First-principles data

La2PtZn (space group P21/m) was studied in revTPSS, where its net spin moment equals 0.00 μ_B/atom.